Calculated properties

Calculations on the tetragonal YSi2(001)/MgPd(100) interface with r2SCAN+rVV10 yield a work of separation of 3.50 J/m², a shortest distance across of 2.32 Å and a contact potential of -0.01 eV.
Calculations on WB/GaAs(001) with DFT (r2SCAN) yield an interface energy of 2.05 J/m².
With r2SCAN with HSE06 band edges, we obtain for FeB/ZnO(0001) (remark: this method failed its lab check) an electron barrier of 0.27 eV and a hole barrier of 2.23 eV.
With HSE06 + SOC, we obtain for In0.75Al0.25As0.1875P0.8125/InP on InP(001) an electron barrier from the first layer into the second of -0.236 eV, a hole barrier from the first layer into the second of 0.016 eV, a theoretical first layer's gap of 1.605 eV and a theoretical second layer's gap of 1.384 eV.
Calculations on NiAl(110) on CaF2(110) (fluorite structure) with r2SCAN+rVV10 yield a spacing of 2.46 Å.
With r2SCAN+rVV10 with HSE06 band edges, we obtain for P-3m1 AgScSe2(10-10) on P4/nmm NdOCl(001) (remark: 4f levels left out) a valence offset (film less substrate) of 2.53 eV and a conduction offset (film less substrate) of -2.06 eV.
With HSE06 + SOC, we obtain for Si1−xGex (x = 0.25)/Si1−xGex (x = 0.125), strained to Si (001) an electron barrier from the first layer into the second of -0.045 eV, a hole barrier from the first layer into the second of 0.131 eV, a theoretical first layer's gap of 0.935 eV and a theoretical second layer's gap of 1.022 eV.
Calculations on Pd2Si on H-terminated diamond(111) with DFT (r2SCAN) yield an interface energy of 0.31 J/m².